## Y<sub>4</sub>BeI<sub>5</sub> (space group C2/m)
r2SCAN+rVV10 results
Y 4d electron count per atom (filled states): 2.0
DOS-weighted average of E − E<sub>F</sub> over occupied Y 4d states: -2.51 eV
I 5p electron count per atom (filled states): 5.3
DOS-weighted average of E − E<sub>F</sub> over occupied I 5p states: -4.71 eV

## Bi(HSeO<sub>3</sub>)(SeO<sub>3</sub>) (space group Cc)
r2SCAN+rVV10 results
Bi 6s electron count per atom (filled states): 1.8
occupied Bi 6s band centre relative to the VBM: -7.77 eV
Bi 6p electron count per atom (filled states): 1.3
occupied Bi 6p band centre relative to the VBM: -3.63 eV
H 1s electron count per atom (filled states): 0.4
occupied H 1s band centre relative to the VBM: -6.67 eV

## Ca<sub>6</sub>AuBi<sub>5</sub> (space group Cmmm)
r2SCAN+rVV10 results
Au 5d electron count per atom (filled states): 9.9
DOS-weighted average of E − E<sub>F</sub> over occupied Au 5d states: -4.16 eV
Bi 6s electron count per atom (filled states): 1.9
DOS-weighted average of E − E<sub>F</sub> over occupied Bi 6s states: -10.80 eV
Bi 6p electron count per atom (filled states): 4.4
DOS-weighted average of E − E<sub>F</sub> over occupied Bi 6p states: -2.27 eV

## YNiSb (space group P63mc)
DFT (r2SCAN) results
Sb 5p electron count per atom (filled states): 3.8
DOS-weighted average of E − E<sub>F</sub> over occupied Sb 5p states: -3.86 eV

## Hf<sub>3</sub>RuGa<sub>3</sub> (space group Cmcm)
DFT (r2SCAN) results
Ga 4p electron count per atom (filled states): 2.4
DOS-weighted average of E − E<sub>F</sub> over occupied Ga 4p states: -3.17 eV

## BaTi4N6 (space group Cmcm)
DFT (r2SCAN) results
Ba 5p electron count per atom (filled states): 5.9
occupied Ba 5p band centre relative to the VBM: -11.37 eV
Ti 3d electron count per atom (filled states): 2.2
occupied Ti 3d band centre relative to the VBM: -3.21 eV
N 2p electron count per atom (filled states): 4.2
occupied N 2p band centre relative to the VBM: -2.89 eV

## Cr<sub>2</sub>Sb<sub>3</sub> (space group C2/m)
DFT (r2SCAN) results
Cr 3d electron count per atom (filled states): 5.0
DOS-weighted average of E − E<sub>F</sub> over occupied Cr 3d states: -2.09 eV
Sb 5s electron count per atom (filled states): 1.7
DOS-weighted average of E − E<sub>F</sub> over occupied Sb 5s states: -9.38 eV
Sb 5p electron count per atom (filled states): 3.5
DOS-weighted average of E − E<sub>F</sub> over occupied Sb 5p states: -2.88 eV

## pyrochlore ruthenate Eu<sub>2</sub>Ru<sub>2</sub>O<sub>7</sub>
DFT (r2SCAN) results
O 2p electron count per atom (filled states): 4.8
DOS-weighted average of E − E<sub>F</sub> over occupied O 2p states: -4.16 eV